DFT results

Compound	System	Method	Remark	Log10 of the backward rate constant in s⁻¹ (300 °C, per site at unit coverages)
SiH4(ads) → SiH3(ads) + H(ads) on Mo(110) at a F precoverage of 7.1 nm⁻²	supercell area of 1.12 nm²	harmonic transition-state theory on optB88-vdW//rev-vdW-DF2	the same calculation in rev-vdW-DF2 missed its lab check on clean surfaces' barriers; the layer rearranges into a higher form than its reference, and a lower one may exist; an adsorbed state may be short-lived	11.0
surface step NH3* + F* → NH2* + HF* on the (0001) face of ruthenium	-	harmonic transition-state theory on rev-vdW-DF2	this method missed its lab check on barriers	10.2
reaction MoBr* → Mo* + Br* on Si-terminated tetragonal MoSi2(112) precovered with 7.3 Si per nm²	supercell area of 1.24 nm²	harmonic transition-state theory on RPBE//rev-vdW-DF2	the surface itself rearranges; the layer rearranges into a lower form than its reference; the search may have missed a lower arrangement of the layer; only an estimate, as no saddle converged	8.9